Task: estimate the HSE06-D3(BJ)//r2SCAN+rVV10 with a ωB97M-V cluster correction result for the etch step (*Si)GeH3 + HF(g) + H2O(g) → *SiH + GeH3F(g) + H2O(g) (HF breaking the last Ge-Si back bond, with H2O as the proton's relay) on Si(111) with a monolayer of H (one on each outermost Si atom) (1.15 nm² cell) (remark: r2SCAN+rVV10 missed its lab check on barriers; the saddle covers only part of the step).
Answer: activation barrier (from the adsorbed state) 1.99 eV, transition-state energy (relative to the separated reactants) 1.36 eV and reverse barrier (from the adsorbed products) 1.87 eV

Q: What does ωB97M-V//r2SCAN+rVV10 give for the etch step (*O)3Si(OH) + HF(g) → (*O)2SiF(OH) + *OH (HF breaking the Si-O back bond) on a-SiO2 with 4.1 OH/nm² (at a site where one Si atom starts bonded to O at 1.59, O at 1.61, O at 1.64, O at 1.65 Å, 1.45 nm² cell) (remark: r2SCAN+rVV10 missed its lab check on barriers; a higher saddle may lie on the way; one patch of a glass that a learned potential made; one site of one small amorphous model; the surface is metastable, as it has a lower form)?
A: The activation barrier (from the adsorbed state) is 1.38 eV, the transition-state energy (relative to the separated reactants) is 0.76 eV and the reverse barrier is 0.91 eV.